First-principles data

## BaTiO3 (space group Pmm2), C substituting for O (site 1 of 3), under +1.5% of biaxial strain in the (100) plane, 16.7% C
DFT (PBEsol) results
remark: doubtful: the moment doesn't fit the electron count, so bands are partly filled on this k-mesh
total spin moment per cell: 1.701 μ_B
maximum atom-resolved spin moment: 0.615 μ_B

## rhombohedral BFO (space group R3c, No. 161), substitutional La on the Fe site, sublattice concentration 1/6
DFT (PBE) results
total spin moment per cell: 5 μ_B
maximum atom-resolved spin moment: 3.828 μ_B

## ordered GaAl0.5In0.5O3 (space group R3, No. 146), substitutional Cd on the Ga site (site 2 of 2), sublattice concentration 1/8
r2SCAN meta-GGA results
total spin moment per cell: 1 μ_B
maximum atom-resolved spin moment: 0.096 μ_B

## ordered NaTa0.5Nb0.5O3 (space group R3, No. 146), neutral missing Nb atom, periodic cell with 40 atoms
DFT (PBE) results
total spin moment per cell: 5 μ_B
maximum atom-resolved spin moment: 0.710 μ_B

## zinc-blende boron nitride, neutral N self-interstitial, periodic cell with 32 atoms
DFT (PBE) results
total spin moment per cell: 1 μ_B
maximum atom-resolved spin moment: 0.174 μ_B

## FeSbO4 (space group F222), neutral Sb vacancy, 36-atom cell
r2SCAN meta-GGA results
total spin moment per cell: 1 μ_B
maximum atom-resolved spin moment: 3.821 μ_B

## 2-manganese tetraphosphide, substitutional Fe on the Mn site, doped with 25% iron
WC results
remark: doubtful: the moment doesn't fit the electron count, so bands are partly filled on this k-mesh
total spin moment per cell: 0.897 μ_B
maximum atom-resolved spin moment: 0.597 μ_B

## La5O9Y (space group R3, No. 146), substitutional N on the O site (site 2 of 5), sublattice concentration 1/18
DFT (PBEsol) results
total spin moment per cell: 1 μ_B
maximum atom-resolved spin moment: 0.552 μ_B

## As4In6PSb (space group Cm, No. 8), neutral antisite Sb on the In sublattice (site 4 of 4), periodic cell with 36 atoms
r2SCAN meta-GGA results
remark: doubtful
total spin moment per cell: 0.250 μ_B
maximum atom-resolved spin moment: 0.047 μ_B

## ordered AlSb0.5As0.5 (space group P-4m2, No. 115), neutral Li interstitial, periodic cell with 32 atoms
PBE+D3(BJ) results
remark: doubtful
total spin moment per cell: 0.410 μ_B
maximum atom-resolved spin moment: 0.007 μ_B

## BBrN2Sr2 (space group R-3m, No. 166), substitutional O on the Br site, sublattice concentration 1/4
DFT-LDA results
total spin moment per cell: 1 μ_B
maximum atom-resolved spin moment: 0.318 μ_B

## zinc-blende cadmium selenide (space group F-43m, No. 216), substitutional In on the Cd site, sublattice concentration 1/16
RPBE results
remark: doubtful: the moment doesn't fit the electron count, so bands are partly filled on this k-mesh
total spin moment per cell: 0.593 μ_B
maximum atom-resolved spin moment: 0.081 μ_B

## Mg2AsI (space group P3m1), neutral Mg vacancy (4-fold site), under -0.75% of biaxial strain in the (0001) plane (on the ordered crystal's own axes), 36-atom cell
DFT (PBE) results
remark: doubtful: the moment doesn't fit the electron count, so bands are partly filled on this k-mesh
total spin moment per cell: 0.997 μ_B
maximum atom-resolved spin moment: 0.306 μ_B

## ordered In0.25Ga0.75Se0.625S0.375 (space group P3m1, No. 156), neutral antisite In on the S sublattice (site 2 of 3), periodic cell with 48 atoms
PBEsol+D3 results
total spin moment per cell: 0.979 μ_B
maximum atom-resolved spin moment: 0.251 μ_B

## Sn3GeS2Se6 (space group P-3m1), neutral H interstitial, 36-atom cell
PBE+D3(BJ) results
remark: doubtful
total spin moment per cell: 0.356 μ_B
maximum atom-resolved spin moment: 0.067 μ_B

## ordered Ga0.25Al0.75N (space group P-43m, No. 215), substitutional C on the N site, sublattice concentration 1/16
revTPSS results
total spin moment per cell: 1 μ_B
maximum atom-resolved spin moment: 0.257 μ_B

## ilmenite-type lithium metaarsenate, neutral missing As atom, periodic cell with 40 atoms
DFT-LDA results
total spin moment per cell: 5.001 μ_B
maximum atom-resolved spin moment: 0.536 μ_B

## S5SeZn6 (space group P3m1, No. 156), neutral missing Zn atom (site 2 of 6), periodic cell with 36 atoms
DFT (PBEsol) results
remark: doubtful: the moment doesn't fit the electron count, so bands are partly filled on this k-mesh
total spin moment per cell: 0.529 μ_B
maximum atom-resolved spin moment: 0.054 μ_B

## HfSnSe4 (space group P-3m1), Cl substituting for Se (next to 3 Hf), 1 in 16
PBE+D3(BJ) results
remark: doubtful
total spin moment per cell: 0.331 μ_B
maximum atom-resolved spin moment: 0.049 μ_B

## ordered Mg0.25Zn0.75Te (space group P-43m, No. 215), substitutional Ga on the Zn site, doped with 8.33% gallium
DFT (PBE) results
remark: doubtful
total spin moment per cell: 0.498 μ_B
maximum atom-resolved spin moment: 0.114 μ_B

## SiO2 (space group R32), Ga substituting for Si, 1 in 9
DFT (PBE) results
total spin moment per cell: 1.001 μ_B
maximum atom-resolved spin moment: 0.173 μ_B

## ordered Ga0.5Al0.5N (space group R-3m, No. 166), neutral missing Al atom, periodic cell with 32 atoms
HSE06 hybrid DFT results
remark: doubtful
total spin moment per cell: 0.500 μ_B
maximum atom-resolved spin moment: 0.283 μ_B

## FIPb, substitutional Bi on the Pb site in a sheet, +1.5% in-plane biaxial strain, 1 in 8 substituted
r2SCAN meta-GGA results
total spin moment per cell: 1 μ_B
maximum atom-resolved spin moment: 0.596 μ_B

## perovskite potassium magnesium trifluoride, neutral missing F atom, periodic cell with 40 atoms
DFT (PBEsol) results
total spin moment per cell: 1 μ_B
maximum atom-resolved spin moment: 0.039 μ_B

## Ba4Nb2O9 (space group P63/m), La substituting for Ba (site 3 of 3), 1 in 8
DFT (PBEsol) results
remark: doubtful
total spin moment per cell: 0.255 μ_B
maximum atom-resolved spin moment: 0.031 μ_B

## ordered Ge1.5Si1.5N4 (space group R3, No. 146), substitutional Al on the Si site, sublattice concentration 1/6
DFT (PBE) results
remark: doubtful
total spin moment per cell: 0.232 μ_B
maximum atom-resolved spin moment: 0.085 μ_B

## magnesium metasilicate (space group R3c, No. 161), neutral missing Si atom, periodic cell with 40 atoms
r2SCAN+D3(BJ)-ATM results
total spin moment per cell: 4 μ_B
maximum atom-resolved spin moment: 0.490 μ_B

## γ-tin(IV) nitride, neutral missing Sn atom (4-fold site), periodic cell with 28 atoms
WC results
total spin moment per cell: 4 μ_B
maximum atom-resolved spin moment: 0.763 μ_B

## ordered Cd0.5Zn0.5Te (space group P-4m2, No. 115), substitutional Ga on the Cd site, sublattice concentration 1/8
DFT (PBE) results
remark: doubtful
total spin moment per cell: 0.500 μ_B
maximum atom-resolved spin moment: 0.101 μ_B

## Al3O6Sc (space group R3, No. 146), substitutional Ca on the Sc site, sublattice concentration 1/4
r2SCAN meta-GGA results
total spin moment per cell: 0.999 μ_B
maximum atom-resolved spin moment: 0.131 μ_B

## ordered In0.5Ga0.5S (space group P63mc, No. 186), substitutional Zn on the In site, sublattice concentration 1/8
PBE+D3(BJ) results
remark: doubtful: the moment doesn't fit the electron count, so bands are partly filled on this k-mesh
total spin moment per cell: 0.549 μ_B
maximum atom-resolved spin moment: 0.048 μ_B

## ordered MoS0.5Se1.5 (space group P3m1, No. 156), substitutional Bi on the Mo site (next to 6 Se), sublattice concentration 1/8
DFT-LDA results
remark: doubtful
total spin moment per cell: 0.000 μ_B
maximum atom-resolved spin moment: 0.000 μ_B